Computed values

2H-WSe$_2$ (P63/mmc) doped on the Se site to O/(O + Se) = 6.25% (2.0×10²¹ cm⁻³), bulk layered crystal, periodic array of neutral dopants, at the undoped r2SCAN+rVV10 lattice, no spin-orbit coupling; HSE06 on r²SCAN+rVV10 geometries (remark: not checked against measurements; other states lie between the host-like edges); theoretical energy gap between the highest occupied and lowest unoccupied bands of the doped cell on the k-point mesh 1.211 eV